First-principles data

crystal, symmetry, case, functional, result
chalcopyrite CuGaSe2, -, Cu(2p3/2) photoemission peak, HSE06, binding energy from the valence band top 929.65 eV
TmAgSe2, "P212121, No. 19", "Se(3d) photoemission peak, reference: 2H-NbSe2, in space group 194", r2SCAN, binding energy from the valence band top 53.51 eV; binding energy shift 0.41 eV; initial state part of the shift -0.29 eV; screening part of the shift 0.70 eV